According to GGA-PBE, Ge4 Nb1 Ta1 Ti2 in Pmmm (at 16 GPa) has a N(E) within ~0.2 eV of E_F of 0.512 states/eV per atom.

At the GGA-PBEsol level, Ge1 Ni1 Si1 Ti1 in Pm shows a N(E) within ~0.2 eV of E_F of 0.597 states/eV per atom.

At the GGA-PBEsol level, Co1 Mo1 in Pm3̄m (remark: not the ground state) shows a N(E) within ~0.2 eV of E_F of 1.797 states/eV per atom, a Fermi-surface average of v_F of 2.892 10⁵ m/s, a spin polarization ratio near the Fermi energy of -32.85 %, a stiffness matrix element C12 of 300.0 GPa, a stiffness matrix element C44 of 109.0 GPa and a maximum site-projected spin moment of 1.388 Bohr magnetons.

According to rev-vdW-DF2, C1 P1 Ta1 W1 in P3m1 has a N(E) within ~0.2 eV of E_F of 0.925 states/eV per atom and a Fermi-surface average of v_F of 2.670 10⁵ m/s.

At the r²SCAN level, C15 CaPd₂ (at 1.5 GPa) shows a N(E) within ~0.2 eV of E_F of 0.510 states/eV per atom.

According to r2SCAN+SOC, Nb1 Sc1 Si2 in Pmc2₁ has a N(E) within ~0.2 eV of E_F of 0.239 states/eV per atom.

At the revTPSS level, Ba2 O6 Pb1 Ru1 in C2/m shows a N(E) within ~0.2 eV of E_F of 0.216 states/eV per atom, a spin polarization ratio near the Fermi energy of -13.87 % and a maximum site-projected spin moment of 1.327 Bohr magnetons.

At the WC level, Mo1 Ru4 in P6̄m2 (-2% biaxial strain in the (0001) plane) shows a N(E) within ~0.2 eV of E_F of 0.924 states/eV per atom.

At the GGA-PBE level, Mo1 Pt1 S4 in P6̄m2 (+1.6% uniaxial strain along [11-20], other dimensions held) shows a N(E) within ~0.2 eV of E_F of 0.515 states/eV per atom.

At the GGA-PBEsol level, BiRuFe2O6 in R3 (+1% biaxial strain in the (0001) plane) (remark: doubtful) shows a N(E) within ~0.2 eV of E_F of 0.537 states/eV per atom, a spin polarization ratio near the Fermi energy of -81.07 %, a maximum site-projected spin moment of 3.557 Bohr magnetons, an energy difference ΔE with respect to the unstrained lattice of 1.414 meV per atom and a mean in-plane normal stress in the tension-positive convention of 2.139 GPa.

At the GGA-PBE level, C3 Nb2 W1 in P3̄m1 (at 7.5 GPa) shows a N(E) within ~0.2 eV of E_F of 0.401 states/eV per atom.

According to GGA-PBEsol, Ag1 Co1 Cu1 Sn1 in Pmm2 (+3% shear strain between [010] and [100]) has a N(E) within ~0.2 eV of E_F of 0.476 states/eV per atom, an energy difference ΔE with respect to the unstrained lattice of 2.586 meV per atom and a τ_shear of 1.822 GPa.

According to PBE+D4, C2 In1 Lu6 Zn1 in P4/mmm (+1.5% shear strain between [001] and [110]) has a N(E) within ~0.2 eV of E_F of 0.679 states/eV per atom.

At the r²SCAN level, Hf1 O4 W1 in Cmmm shows a N(E) within ~0.2 eV of E_F of 0.718 states/eV per atom.

According to GGA-PBE, O3 Sc1 Ti1 in R3c (on the lattice of TiInO3) has a N(E) within ~0.2 eV of E_F of 0.253 states/eV per atom, a spin polarization ratio near the Fermi energy of 73.86 % and a maximum site-projected spin moment of 0.748 Bohr magnetons.

According to PW91, a sheet of Ta2Se3S has a N(E) within ~0.2 eV of E_F of 0.713 states/eV per atom.

At the LDA level, Co9 Fe1 in Amm2 shows a N(E) within ~0.2 eV of E_F of 1.053 states/eV per atom, a spin polarization ratio near the Fermi energy of -50.16 % and a maximum site-projected spin moment of 2.296 Bohr magnetons.

At the GGA-PBEsol level, copper dialuminide (CuAl₂) in P3̄m1 (on the lattice of NiAl2) shows a N(E) within ~0.2 eV of E_F of 0.258 states/eV per atom and a Fermi-surface average of v_F of 9.405 10⁵ m/s.

At the GGA-PBE level, O6 Ru1 Sr2 Ti1 in P4/mmm (-1.5% biaxial strain in the (001) plane) shows a N(E) within ~0.2 eV of E_F of 0.419 states/eV per atom, an energy difference ΔE with respect to the unstrained lattice of 6.540 meV per atom and a mean in-plane normal stress in the tension-positive convention of -5.268 GPa.

According to GGA-PBEsol, Al2 Co1 Ru1 in P4/mmm (+6.75% shear strain between [110] and [001]) has a N(E) within ~0.2 eV of E_F of 0.582 states/eV per atom, a Fermi-surface average of v_F of 3.813 10⁵ m/s, an energy difference ΔE with respect to the unstrained lattice of 23.32 meV per atom and a τ_shear of 9.048 GPa.

At the vdW-DF2 level, P2 Sb1 W2 in P6₃/mmc (on the lattice of Cr2SbP2) shows a N(E) within ~0.2 eV of E_F of 0.482 states/eV per atom.

At the GGA-PBEsol level, theta-CuGa2 in P4/mmm shows a N(E) within ~0.2 eV of E_F of 0.261 states/eV per atom and a Fermi-surface average of v_F of 10.69 10⁵ m/s.

At the GGA-PBEsol level, Pt1 Te4 V1 in P2/m (at 6 GPa) shows a N(E) within ~0.2 eV of E_F of 0.555 states/eV per atom, a spin polarization ratio near the Fermi energy of 40.29 % and a maximum site-projected spin moment of 1.425 Bohr magnetons.

At the GGA-PBEsol level, C1 In2 Mn6 N1 in P4/mmm (-1.5% biaxial strain in the (001) plane, other dimensions held) shows a N(E) within ~0.2 eV of E_F of 0.768 states/eV per atom, a spin polarization ratio near the Fermi energy of -32.15 %, a maximum site-projected spin moment of 1.183 Bohr magnetons and a mean in-plane normal stress in the tension-positive convention of -9.230 GPa.

According to PBE+D3, C1 Mg2 Na2 Se1 in Pmm2 has a N(E) within ~0.2 eV of E_F of 0.066 states/eV per atom.

At the GGA-PBE level, L12 TiCo₃ shows a N(E) within ~0.2 eV of E_F of 1.125 states/eV per atom, a Fermi-surface average of v_F of 2.379 10⁵ m/s, a spin polarization ratio near the Fermi energy of -74.88 % and a maximum site-projected spin moment of 1.104 Bohr magnetons.

At the GGA-PBE level, Cd1 Cu2 Sn1 in P6̄m2 (-1.2% biaxial strain in the (11-20) plane) shows a N(E) within ~0.2 eV of E_F of 0.462 states/eV per atom, a Fermi-surface average of v_F of 9.515 10⁵ m/s and a mean in-plane normal stress in the tension-positive convention of -0.757 GPa.

At the GGA-PBE level, Heusler MnCo₂Si in Fm3̄m shows a N(E) within ~0.2 eV of E_F of 0.308 states/eV per atom, a Fermi-surface average of v_F of 5.132 10⁵ m/s, a spin polarization ratio near the Fermi energy of 99.80 %, a Voigt–Reuss–Hill shear modulus of 109.7 GPa, a Young's modulus E in the Hill approximation of 282.3 GPa and a stiffness matrix element C11 of 317.4 GPa.

At the LDA level, Ag1 Co1 in P6̄m2 shows a N(E) within ~0.2 eV of E_F of 1.339 states/eV per atom, a Fermi-surface average of v_F of 2.585 10⁵ m/s, a spin polarization ratio near the Fermi energy of -76.32 % and a maximum site-projected spin moment of 1.627 Bohr magnetons.

According to GGA-PBEsol, CrSe2 in P-3m1 has a N(E) within ~0.2 eV of E_F of 0.612 states/eV per atom, a Fermi-surface average of v_F of 3.602 10⁵ m/s, a spin polarization ratio near the Fermi energy of 67.31 % and a maximum site-projected spin moment of 2.474 Bohr magnetons.

According to GGA-PBE, Fe5 Pt2 Ru1 in Cmmm (+0.75% shear strain between [100] and [010]) has a N(E) within ~0.2 eV of E_F of 1.357 states/eV per atom, a spin polarization ratio near the Fermi energy of -4.44 %, a maximum site-projected spin moment of 2.708 Bohr magnetons, an energy difference ΔE with respect to the unstrained lattice of 0.256 meV per atom and a τ_shear of 0.834 GPa.

At the r²SCAN level, rocksalt iron mononitride (remark: not the ground state) shows a N(E) within ~0.2 eV of E_F of 0.731 states/eV per atom, a Fermi-surface average of v_F of 5.000 10⁵ m/s and a spin polarization ratio near the Fermi energy of -33.97 %.